DFT results

Crystal	Space group	Case	Theory	Result
La9ScSn2	P4/mmm	neutral Sn vacancy, 24-atom cell	r²SCAN+SOC	N(E) within ~0.4 eV of E_F 1.387 states/eV per atom
YFe2Ge2	I4/mmm, No. 139	-	DFT-PBEsol	N(E) within ~0.4 eV of E_F 0.945 states/eV per atom; spin polarisation near the Fermi level -38.31 %; maximum atom-resolved spin moment 0.588 μB